formula	theory	remark	electron barrier [eV]	hole barrier [eV]
film of V3Si on Si(111), with interfacial Ge	r2SCAN with HSE06 band edges	this method failed a lab check: a barrier's change on adding atoms	0.449	0.670
bcc Ta(110)/γ-Bi2MoO6(100) interface	r2SCAN+rVV10 with HSE06 band edges	this method failed a lab check: a barrier's change between two metals on one substrate	0.200	2.85
cubic CoSi2(111)/antifluorite Mg2Si(111) interface	r2SCAN+rVV10 with HSE06 band edges	this method failed a lab check: a barrier's change between two metals on one substrate	-0.0161	0.554
monolayer TiS3 contacted by Sb(01-12)	r2SCAN+rVV10 with HSE06 band edges	this method failed a lab check: a barrier's change between two contacts, against spectra	0.288	0.827